Computed values

r2SCAN+rVV10 gives ytterbium-doped Hf0.5Zr0.5O2, monoclinic P21/c polymorph, 12.5% cation-site substitution, 3.12% of O sites vacant as compensation (stress-free, one quasi-random Hf14Zr14Yb4O62 cell) a mean Bader charge of Yb of 2.21 e, a mean Bader charge of Hf of 2.71 e, a mean Bader charge of Zr of 2.68 e and a mean Bader charge of O of -1.36 e.
r2SCAN+rVV10 predicts that isolated Sb atom on defective free-standing ML 1H-MoSe2 (one V_Se, upper Se sublayer) (at the transition state for passing through) has a height above the sheet's mid-plane of -1.66 Å, a Bader charge of Sb of 0.35 e, a Hirshfeld moment of Sb of 0.06 μB, a net spin moment of 1 μB, a shortest Sb-Se distance of 2.48 Å and a shortest Sb-Mo distance of 2.66 Å.
CCSD(T)//ωB97X-D3(BJ) gives the gas-phase oxidative addition Ir(EtCp) + H2O → IrH(EtCp)(OH) (remark: the same calculation in ωB97M-V missed its lab check on activation energies; strong spin-orbit coupling is left out; its basis overbinds saddles with such heavy atoms, so the barrier is probably too low) an activation enthalpy at 298 K (from separated reactants, singlet path) of -76.3 kJ/mol.
B2GP-PLYP-D3(BJ)//ωB97X-D3(BJ) gives the gas-phase dissociative electron attachment e⁻ + GaMe2(CF3) → GaMe(CF3)⁻ + CH3 (remark: not checked against measurements) a thermochemical threshold energy at 0 K of 1.39 eV.
B2GP-PLYP-D3(BJ)//ωB97X-D3(BJ) gives gaseous HI (name: hydrogen iodide) a vertical ionization energy of 10.20 eV.
DFT-r2SCAN gives N on C's site next to a vacancy of C in C in Fd-3m (charge +1) (remark: such values missed their lab check) an initial-state C 1s binding-energy shift from the perfect crystal (mean over 3 atoms 1.9 Å from the defect's centre) of 1.27 eV, an initial-state C 1s binding-energy shift from the perfect crystal (mean over 3 atoms 2.1 Å from the defect's centre) of 1.18 eV, an initial-state C 1s binding-energy shift from the perfect crystal (mean over 6 atoms 2.6 Å from the defect's centre) of 0.89 eV and an initial-state C 1s binding-energy shift from the perfect crystal (mean over 3 atoms 3.1 Å from the defect's centre) of 0.35 eV.
r2SCAN with HSE06 band edges predicts that a Ni substitutional on Al (NiAl) in cubic aluminium arsenide (in the growth that favours it most, with chemical potentials relative to the elements of -0.36 eV for Ni and -1.02 eV for Al) (remark: an unsure finite-size correction; not checked against measurements) has a formation energy with Fermi level at valence band top (charge -3) of 7.54 eV.
r2SCAN+rVV10 gives the reaction O-[C3H9Si]* + MoCl5 → O-MoCl4* + [C3H9Si]Cl at a full inhibitor layer of (dimethylamino)trimethylsilane (bound by SiMe3(NMe2) + H* → SiC3H9* + C2H7N; 2.7 per nm²), less one molecule per cell, on amorphous Al2O3 with 7.2 OH per nm² (1.11 nm² cell) (remark: one patch of a glass that a learned potential made; the slab has a lower form) a reacting Si-Cl distance at the transition state of 2.59 Å, a reacting Mo-O distance at the transition state of 1.89 Å, a reacting Si-O distance at the transition state of 2.10 Å and a reacting Mo-Cl distance at the transition state of 2.45 Å.